DFT results

Calculations on C2H6Br5SeTa (Cmc2_1) (+1.6% biaxial strain in (100), no Poisson relaxation) with mBEEF (remark: doubtful) yield a conduction-band effective mass of 4.55 m0. Calculations on Sr2GeO4 (P2_1/c) with DFT-HSE06 yield a V/N of 15.0 Å³/atom. With MVS, we obtain for GeH4 (Cmcm) a density of electronic states g(E) within roughly 0.2 eV on either side of the Fermi level of 0.116 states/eV per atom. With DFT-HSE06, we obtain for CdZn4Lu6Si (Cmmm) a calculated band gap E_g of 0.00 eV. Calculations on In3AlRh2Cu2Fe4Hf4 (Fmm2) with PET-OMat-S (machine-learned potential) (remark: not the ground state) yield a V/N of 15.6 Å³/atom. Calculations on Zn3Cd2Se5 (I-4m2) (+3.6% biaxial strain in (001), no Poisson relaxation) with RS-DDH yield a calculated direct band gap of 1.633 eV. Calculations on W3Se4 (P6_3/m) (in the Nb3Se4 lattice) with PET-OMat-S (machine-learned potential) yield a Voigt–Reuss–Hill shear modulus of 31.44 GPa, a polycrystalline Young's modulus (Hill) of 77.99 GPa, an elastic constant C11 of 82.93 GPa, an elastic constant C12 of 23.11 GPa, an elastic constant C13 of 31.56 GPa and an elastic constant C33 of 122.2 GPa. Calculations on Lu2Pd3ZnSi4 (P-4m2) with DFT-HSE06 yield a lowest optical phonon frequency at Γ (imaginary shown as negative) of 69.69 cm-1.